Simulation summary

[vdW-DF-C09] Zn3Mo2O9 in P21/m, Ir substituting for Zn (site 2 of 3), 1 in 6: total magnetic moment per cell = 1 Bohr magnetons, largest single-site spin moment (m_max) = 0.731 Bohr magnetons
[HSE] intermetallic Ru3Ni in P-6m2, Au_Ni, 1 in 9 (remark: doubtful: it includes the strain energy of another functional's geometry): substitution energy E_sub = 0.4 eV
[r²SCAN] (100) intermetallic Fe2PtNi surface in I4/mmm, 5.5 Å film: surface formation energy = 2.4 J/m²
[GGA-PBEsol] manganese rhodium germanide Mn2Rh3Ge in P-3m1: elastic stiffness c13 = 134.3 GPa, elastic stiffness c33 = 379.6 GPa, elastic stiffness c44 = 84.39 GPa, largest single-site spin moment (m_max) = 3.654 Bohr magnetons, ν (Hill average) = 0.308, longitudinal wave velocity of the polycrystalline aggregate = 5.846 km s⁻¹
[SOGGA11] CuIn3P2S2 in P-4m2: volume per atom = 24 A^3/atom
[GGA-PBEsol] Li2B2S5 in Cmcm, Bi_S (site 1 of 3), 1 in 30: total magnetic moment per cell = 1 Bohr magnetons, largest single-site spin moment (m_max) = 0.159 Bohr magnetons
[GGA-PBEsol] zirconium zinc gallium carbide Zr4ZnGaC2 in P-6m2, Ta_Zr (site 1 of 2), 1 in 16: substitution energy E_sub = 0.1 eV
[TASK] BaCdS2 in Pnma, (001) surface, 13.8 Å film: E_vac − E_CBM = 2.7 eV
[HSE] Zr5Fe4Co in P4/mmm, (110) surface, 8.9 Å film (remark: doubtful): E_vac − EF = 4.1 eV
[HSE] (11-20) InGa3P3Sb surface in P3m1, 10.1 Å film: E_vac − E_CBM = 3.6 eV
[SevenNet-0 (machine-learned potential)] scandium copper selenide Sc2CuSe in P21/m, S_Se, 1 in 8: substitution energy E_sub = -0.4 eV
[r2SCAN+D3(BJ)] Cs2SnCl4Br2 in I4/mmm, neutral Cu interstitial, 36-atom cell: calculated maximum gap around the Fermi energy = 1.732 eV, calculated HOMO-LUMO energy gap ΔEHL = 0.000 eV
[r²SCAN] manganese osmium silicide Mn4OsSi in P2/m: N(E) within ~0.4 eV of EF = 0.730 states/eV per atom, spin polarization near the Fermi level = -2.61 %, largest single-site spin moment (m_max) = 3.316 Bohr magnetons
[DFT-LDA] AlB2-type molybdenum diboride, Sb_Mo, 1 in 18 (remark: doubtful: it includes the strain energy of another functional's geometry): substitution energy E_sub = 6.2 eV
[GGA-PBEsol] KNaCdSnS4 in I-4, Au_Cd, 1 in 4: total magnetic moment per cell = 1 Bohr magnetons, largest single-site spin moment (m_max) = 0.281 Bohr magnetons
[r²SCAN] barium tin telluride Ba2SnTe3 in P-3m1, neutral V_Sn, 24-atom cell, from the pure elements: formation energy E_f = 2.3 eV
[PET-OMat-S+D3(BJ) (machine-learned potential)] Te (tellurium) in P3121, Sn_Te, 1 in 27: substitution energy E_sub = -0.2 eV
[SevenNet-0 (machine-learned potential)] strontium hafnium tin oxide Sr2HfSnO6 in I4/m (remark: without LO-TO splitting): highest optical phonon frequency at Γ = 751 1/cm
[r2SCAN+D3(BJ)] MoSSe in P3m1, Fe substituting for Mo (next to 3 S and 3 Se), 1 in 12: length of lattice vector a = 3.238 Å, unit cell dimension c = 18.91 Å, average nearest-neighbor distance at the 6-coordinate dopant site = 2.406 Å, volume change per atom = -0.100 %
[HSE12+SOC] (101) intermetallic Rh2NiGa3 surface in P4/mmm, 11.3 Å film: calculated band-gap energy = 0.0 eV
[MACE-MPA-0 (machine-learned potential)] intermetallic TaW2Sn in Ama2: transverse acoustic velocity vT in polycrystalline form = 2.327 km s⁻¹, Debye temperature from elastic constants = 301.9 K
[GGA-PBEsol] iron silicide Fe5Si in Cmmm: length of lattice vector a = 2.787 Å, lattice constant b = 11.79 Å, unit cell dimension c = 3.883 Å
[r²SCAN] intermetallic Ta24MoW11 in Cm: N(E) within ~0.4 eV of EF = 0.921 states/eV per atom
[DFT-LDA] AlAsSe3 in C2/m, neutral V_Se (next to 2 As), 30-atom cell, from the pure elements (remark: doubtful: it includes the strain energy of another functional's geometry): formation energy E_f = 1.4 eV